With r2SCAN+rVV10 and r2SCAN, we obtain for Ba2Ag2AsP in P-6m2 an elastic constant (C11) of 122 GPa, an elastic constant (C12) of 38.5 GPa, an elastic constant (C13) of 30.3 GPa, an elastic constant (C33) of 77.1 GPa and an elastic constant (C44) of 32.7 GPa.